DFT results

AM05 gives NiCu3 in Pm-3m a ΔHf of 0.0 eV atom⁻¹.

GGA-PBEsol predicts that a (11-20)-oriented TiAu2MgGe2 surface in R3m (d_slab = 6.4 Å) (remark: doubtful: the gap is so narrow that the bands may be crossed or inverted) has a computed min. direct gap of 0.122 eV.

GGA-PBEsol gives a (11-20)-oriented AlB2-type scandium diboride surface (d_slab = 10.9 Å) (remark: doubtful) an electronic density of states near the Fermi level (within about 0.2 eV) of 0.371 states/eV per atom.

r²SCAN+SOC gives a (100)-oriented PtRu3 surface in Imm2 (d_slab = 8.1 Å) (remark: doubtful: it includes the strain energy of another functional's geometry) a surface energy σ of 3.1 J/m2.

r²SCAN predicts that neutral Fe(Si) in ordered FeSi0.75Ge0.25 in R3 (32 atoms per supercell) (remark: doubtful: the moment doesn't fit the electron count, so bands are partly filled on this k-mesh) has a net magnetic moment of the simulation cell (spin only) of 23.18 μB and a highest spin magnetic moment among all atomic sites of 2.940 μB.

PET-OMat-S (machine-learned potential) gives neutral Va(Ge) in ordered Si0.875Ge0.125 in P-43m (supercell size: 32 atoms, chemical potential limit: Ge-rich) an E_f of 3.7 eV.

MACE-MPA-0 (machine-learned potential) predicts that Cd4ZnTe5 in Imm2 has a frequency of the lowest Γ-point optical mode (negative values denote imaginary frequencies) of 28.80 1/cm.

MACE-MPA-0 (machine-learned potential) gives HfPbBa2O6 in Fm-3m a ΔHf of -2.7 eV atom⁻¹.

r²SCAN predicts that neutral Va(N) (next to 1 Al and 5 Sc) in ordered Sc0.8Al0.2N in C2/m (30 atoms per supercell) has a mean outward relaxation of the nearest neighbours around the defect of 0.075 Å and a maximum host-atom displacement of 0.137 Å.

GGA-PBEsol gives the (010) surface of BaSrCuO3 in Imm2 (8.1 Å film) a computed energy band gap of 0.7 eV.

HSE06@PBE predicts that the (110) surface of ZnO in F-43m (6.4 Å film) has a conduction band minimum below the vacuum level of 4.4 eV. In the lab, ZnO (P63mc) shows an electron affinity of 4.3 eV (quoted as conduction band energy).

DFT-LDA gives AlGa2InP4 in Cm (remark: doubtful: it includes the strain energy of another functional's geometry) a ΔHf of -0.4 eV atom⁻¹.

vdW-DF-cx predicts that Zr2HfN3 in Immm has an electronic density of states near the Fermi level (within about 0.2 eV) of 0.309 states/eV per atom.

GGA-PBEsol predicts that neutral Va(B) in wurtzite boron nitride ((0001) biaxial strain ε = +1.5%, 36-atom cell, B-rich limit) has an E_f of 8.0 eV.

optB88-vdW gives the (10-10) face of merenskyite (palladium ditelluride) (d_slab = 10.5 Å) an electronic density of states near the Fermi level (within about 0.2 eV) of 0.304 states/eV per atom.

GGA-PBE predicts that a (11-20)-oriented Na2HCl surface in R-3m (d_slab = 7.4 Å) has an ionisation energy of 4.8 eV.

r²SCAN gives Pt3IrGe2Si2 in Pm an electronic density of states near the Fermi level (within about 0.4 eV) of 0.244 states/eV per atom.

GGA-PBEsol gives a neutral Cl vacancy (4-fold site) in Y2PCl3 in P4/mmm (24-atom cell, from the pure elements) an E_f of 4.8 eV.

GGA-PBE predicts that a (0001)-oriented stannic oxide surface in P3_221 (d_slab = 6.4 Å) has an ionisation energy of 8.0 eV. Experimentally, SnO2 (P42/mnm) has an ionisation energy of 8.6 eV.

GGA-PBE predicts that a (110)-oriented B2 nickel monoaluminide surface in Pm-3m (d_slab = 10.2 Å) has a surface energy σ of 1.6 J/m2.

MS2 gives Al2InScN4 in P2/m a computed maximum bandgap in the neighbourhood of the Fermi energy of 2.259 eV and a computed energy gap between occupied and unoccupied states of 2.259 eV.

PET-MAD-S 1.6 (machine-learned potential) gives PbSi5C6 in Cm a bulk elastic modulus of 194 GPa.

GGA-PBE predicts that ordered In0.8Ga0.2Sb in R3m (remark: doubtful) has an electronic density of states near the Fermi level (within about 0.4 eV) of 0.060 states/eV per atom.

PBE0@PBE predicts that a (111)-oriented antifluorite disodium telluride surface (d_slab = 12.3 Å) has a conduction band minimum below the vacuum level of 1.3 eV.